DFT results

| Compound | Space group | Theory | Remark | net magnetic moment μ [Bohr magnetons per atom] | lab value |
|---|---|---|---|---|---|
| Heusler Co$_2$VAl | - | r2SCAN | - | 0.50 | saturation moment per atom = 0.412 μB (L2_1/B2, partial B2 disorder) |
| I1 Te2 Tl5 | I4/mcm, no. 140 | r²SCAN+rVV10 | - | 0.00 | - |
| B6 Be1 Fe5 Mo6 | Pmn2$_1$, no. 31 | r2SCAN | - | 0.00 | - |
| Ba3Ru2O9 | R-3c | r2SCAN | - | 0.29 | - |
| O4 Re1 Ti1 | C2/m, no. 12 | r2SCAN | - | 0.00 | - |
| RuWO5 | Pnna | r²SCAN+rVV10 | - | 0.00 | - |
| Cr1 Nb2 Se4 | P$\bar{3}$m1, no. 164 | r²SCAN+rVV10 | - | 0.00 | - |
| NdCoSb2 | P4/nmm | r2SCAN | 4f moments left out | 0.00 | - |
| wurtzite BeO | P63mc | r²SCAN+rVV10 | - | 0.00 | - |
| Cd1 Hg1 Se1 Te1 | Pmm2, no. 25 | r²SCAN+rVV10 | - | 0.00 | - |
| Co5 Pd3 | P4/nmm, no. 129 | r2SCAN | - | 1.35 | - |
| Mg11 O16 V5 | Pm, no. 6 | r²SCAN+U | the magnetic order is undecided | 0.00 | - |